Computed values

[DFT (r2SCAN)] Au3CuIn (space group P21/c), (110) surface, 8.7 Å film: work function Φ = 4.7 eV
[DFT-PBEsol] monoclinic HfZr5N5 (space group C2/m), (100) face, 14.5 Å film: work function Φ = 2.9 eV
[rVV10] trigonal TaNbAgS4 (space group P3m1), two-dimensional structure, 1 layer (remark: doubtful): work function Φ = 5.9 eV
[hybrid DFT (HSE06)] rhombohedral CaYSeS (space group R3m), (11-20) face, 5.9 Å film: work function Φ = 2.3 eV
[vdW-DF-cx] monoclinic Na6CdGe2 (space group C2/m), (010) face, 10.4 Å film (remark: doubtful): work function Φ = 2.6 eV
[DFT (LDA)] MoNi2Zn, film, in (110) orientation,, about 7 Å thick, with Cr for the outermost Mo: work function Φ = 4.5 eV
[DFT (r2SCAN)] tetragonal HfZr4C4 (space group I4/m), (100) face, 11.1 Å film: work function Φ = 3.1 eV
[DFT (LDA)] tetragonal MgSc2Fe (space group P4/mmm), (110) face, 8.8 Å film: work function Φ = 3.8 eV
[vdW-DF-cx] monoclinic Nb2Se (space group C2/m), (100) face, 13.9 Å film: work function Φ = 3.8 eV
[optPBE-vdW] tetragonal MgRh4Ge6 (space group I-42m), (001) face, 9.0 Å film: work function Φ = 5.0 eV
[DFT-PBEsol] trigonal Rh2Au3Zn4 (space group P-3m1), (10-10) face, 14.8 Å film: work function Φ = 4.7 eV
[hybrid DFT (HSE06)] NiSbO2 (space group C2221), (010) surface, 8.4 Å film (remark: doubtful): work function Φ = 4.4 eV
[DFT (LDA)] TlCrVI6 (space group P312), (11-20) surface, 10.6 Å film: work function Φ = 5.2 eV
[hybrid DFT (HSE06)] ZrNiGe (space group P63mc), (11-20) surface, 8.1 Å film: work function Φ = 4.0 eV
[hybrid DFT (HSE06)] rhombohedral Ta7Rh6 (space group R-3m), (10-11) face, 13.3 Å film: work function Φ = 4.2 eV
[HISS] Ti4AuIn3 (space group P4/mmm), (110) surface, 8.3 Å film: work function Φ = 4.3 eV
[hybrid DFT (HSE06)] cubic Rb2LaOsO6 (space group Fm-3m), (110) face, 6.0 Å film: work function Φ = 3.6 eV
[DFT (r2SCAN)] Hf3ZrS2Se6, neutral Hf vacancy (site 1 of 3) in a sheet, 36-atom cell (remark: doubtful: the cell, or its vacuum, may be too small for this result): work function Φ = 6.3 eV
[DFT-PBEsol] tetragonal SrAuCuSi2 (space group I-4m2), (100) face, 4.2 Å film: work function Φ = 3.6 eV
[hybrid DFT (HSE06)] monoclinic Na2Cu2CrTe4 (space group C2/m), (010) face, 7.9 Å film: work function Φ = 4.7 eV
[DFT (r2SCAN)] AuHgS (space group C2/m), (001) surface, 12.9 Å film: work function Φ = 4.9 eV
[DFT (r2SCAN)] Rh5Pt2 (space group I4/mmm), (101) surface, 8.0 Å film: work function Φ = 4.8 eV
[DFT-PBEsol] rhombohedral GeSb2Te4 (space group R-3m), (10-11) face, 11.0 Å film: work function Φ = 4.4 eV
[DFT (r2SCAN)] RuIr3Co, film, in (001) orientation,, about 10 Å thick (on the ordered crystal's own axes) (remark: doubtful): work function Φ = 5.2 eV
[DFT (r2SCAN)] tetragonal Ti4MoCo3 (space group P4/mmm), (110) face, 8.5 Å film: work function Φ = 4.2 eV
[r²SCAN+rVV10] Nb6NiCu (space group I4/mmm), (100) surface, 9.3 Å film: work function Φ = 4.5 eV
[DFT-PBEsol] TaVRuAl (space group F-43m), (110) surface, 4.4 Å film: work function Φ = 4.5 eV
[hybrid DFT (HSE06)] monoclinic Nb8V2Mo (space group C2/m), (100) face, 7.5 Å film: work function Φ = 4.0 eV
[OFR2] orthorhombic TaMoSe4 (space group Pmma), two-dimensional structure, 2 layers: work function Φ = 5.5 eV
[DFT-PBEsol] trigonal Y2ZrN3 (space group P-3m1), (10-10) face, 8.7 Å film: work function Φ = 3.3 eV
[r²SCAN+SOC] MgHfSb (space group P4/nmm), (001) surface, 7.3 Å film: work function Φ = 3.8 eV
[DFT-PBEsol] RuRhCoAl (space group P3m1), (11-20) surface, 8.2 Å film: work function Φ = 4.4 eV